First-principles data

At the optB88-vdW//rev-vdW-DF2 level, the bond scission of adsorbed NH2NH that gives NHNH* and H* on iridium (111) (remark: not checked against measurements) shows a reaction energy (each species adsorbed separately) of 0.23 eV. At the optB88-vdW//rev-vdW-DF2 level, the bond scission of adsorbed CCHCHC that gives CCHCC* and H* on molybdenum (110) (remark: not checked against measurements) shows a reaction energy (each species adsorbed separately) of 0.05 eV. At the RPBE//rev-vdW-DF2 level, the reaction Ru(CH2CHCHCH)(PhEt)* → Ru(PhEt)* + CH2CHCHCH* on Ru(0001) (PhEt: ethylbenzene) (remark: this method puts whole depositions too far uphill) shows a reaction energy (each species adsorbed separately) of -0.44 eV. According to r2SCAN+rVV10, the reaction Ru(tmm)(CO)3 → Ru(CO)3* + tmm* (Ru(tmm)(CO)3 = tricarbonyl(trimethylenemethane)ruthenium) on bare W(110) (1.13 nm² cell) (remark: not checked against measurements) has a reaction energy (from the separated reactants to the adsorbed products, with the surface annealed) of -6.42 eV. At the optB88-vdW//rev-vdW-DF2 level, the bond scission of adsorbed CH2CCHCH that gives CH2CCHC* and H* on rhodium (111) (remark: not checked against measurements) shows a reaction energy (each species adsorbed separately) of 0.04 eV. According to HSE06-D3(BJ)//r2SCAN+rVV10 with a CCSD(T) cluster correction, the etch step H(g) → H (on its neighbour Si), with the surface's Ge-Si parted (the first reaction of H• near the Ge-Si dimer bond of (*Si)2(*SiH)GeH) on Si0.5Ge0.5(100)(2×1) with one H per dimer atom (starting geometry around one Si atom: Si-H bond of 1.49 Å, Si-Ge bonds of 2.38, 2.39 and 2.44 Å, in a cell of 1.22 nm²) (remark: not checked against measurements; one random arrangement of the alloy) has a reaction energy (from the separated reactants to the product) of -1.12 eV. At the rev-vdW-DF2 level, the reaction Ir(EtCp)(cod)* → Ir(cyclo[C(CHCH3)CHCHCHCH])(cod)* + H* on Si-terminated IrSi(011) (axes b < a < c) (cod: 1,5-cyclooctadiene) (remark: this method puts whole depositions too far uphill) shows a reaction energy (each species adsorbed separately) of -1.13 eV. At the optB88-vdW//rev-vdW-DF2 level, the reaction Ti(N(CH3)2)3Cp(NH)* + H* → Ti(N(CH3)2)2Cp(NH)* + HN(CH3)2* on N/Ti-terminated TiN(100) (remark: this method puts whole depositions too far uphill) shows a reaction energy (each species adsorbed separately) of -1.88 eV. According to r2SCAN+rVV10//rev-vdW-DF2, the reaction acac* → CH3C(O)CHC(CH2)O* + H* on Ni/Si-terminated NiSi(111) (acac: acetylacetonate) (remark: not checked against measurements) has a reaction energy (each species adsorbed separately) of -0.35 eV. According to rev-vdW-DF2//r2SCAN+rVV10, the etch step *TiF3 + *F → TiF4(g) (the Ti is an adatom, and takes F from the terrace) on Ti(0001) with 0.8 F per nm² on its terrace (1.19 nm² cell) (remark: not checked against measurements; its electronic state is in doubt; r2SCAN+rVV10's magnetism here may be an artefact) has a reaction energy (to the separated products) of 4.09 eV, a reaction energy (to the adsorbed products, before desorption) of 0.48 eV, a desorption energy of the gaseous product of 3.61 eV, a reaction energy (to the adsorbed product in its lowest form found) of 0.17 eV and a desorption energy of the gaseous product (from its lowest adsorbed form found) of 3.91 eV. According to HSE06-D3(BJ)//r2SCAN+rVV10 with a CCSD(T) cluster correction, the etch step (*Ge)GeCl3 → *GeCl + GeCl2(g) (GeCl2 leaving; once the site has reacted with 2 HCl) on Ge(111):Cl with one Cl per top Ge (1.25 nm² supercell) (remark: r2SCAN+rVV10 missed its lab check on desorption; includes the strain of a crowded layer) has a reaction energy (to the separated products) of -0.04 eV and a desorption energy of the gaseous product of 0.40 eV. At the optB88-vdW//rev-vdW-DF2 level, MoO(OH)Br2* → MoOBr2* + OH* on hex. MoSi2(10-11) (Si-term.) (remark: this method puts whole depositions too far uphill) shows a reaction energy (each species adsorbed separately) of -0.91 eV. At the rev-vdW-DF2 level, the splitting of the adsorbed amidinate complex Al(N(CH3)2)(Me-amd) into Al(Me-amd) and N(CH3)2 adsorbates on CoAl(110) terminated by aluminum and cobalt (Me-amd: N,N'-dimethylacetamidinate) (remark: this method puts whole depositions too far uphill) shows a reaction energy (each species adsorbed separately) of 0.25 eV. According to RPBE//rev-vdW-DF2, the breakup of surface-bound CH2CC into an adsorbed CHCC fragment and one hydrogen adatom on the scandium/silicon-terminated (010) face of ScSi (c the shortest axis, b the longest) (remark: not checked against measurements; the program warned about an electronic state) has a reaction energy (each species adsorbed separately) of 0.29 eV. At the PBE0-D3(BJ) on r2SCAN+rVV10 geometries level, the reaction Si-CH3 + NH3 → Si-NH2 + CH4 of one molecule with one Si-CH3 bond in porous OSG (SiCOH) network of composition Si27C18O45H54 with three Si atoms for every two methyl groups (a single typical 1.83 Å bond between the attacked Si (bound to 3 O, 1 C) and the leaving C (bound to 3 H, 1 Si, angles to the bond 110°, 110°, 112°)) (remark: the same calculation in r2SCAN+rVV10 missed its lab check on reaction energies; the glass is a bond-switching model) shows a reaction energy (from the free gas and the empty glass, with the by-product removed to the gas, negative if favourable) of -0.62 eV. According to RPBE//r2SCAN+rVV10, the reaction O-H* + (O)2BCl* → (O)3B* + HCl (later ligand exchange; following O-H* + BCl3 → O-BCl2* + HCl and then O-H* + O-BCl2* → (O)2BCl* + HCl; the grafted B is bonded to two O of the surface) on amorphous SiO2 with 4.1 OH/nm² (1.45 nm² supercell) (remark: not checked against measurements; may be largely strain; one patch of a glass that a learned potential made) has a reaction energy (to the separated products) of 1.32 eV, a reaction energy (to the adsorbed products, before desorption) of 1.31 eV and a desorption energy of the gaseous product of 0.01 eV.